{"formula": "α-quartz SiO2(0001) with 9.7 geminal silanols per nm²", "case": "surface O atom (bonded to H and Si, and to Ga of the adsorbate; donating an H bond to O; 0.1 Å below the adsorbate-free surface's top heavy atom) beside intact adsorbed GaCl3, coverage 0.70 per nm²", "xc": "r²SCAN on r²SCAN+rVV10 geometries", "O Bader charge (ground state) [e]": -1.48, "Bader charge on O in the core-hole state, including the charge of the hole [e]": -0.89}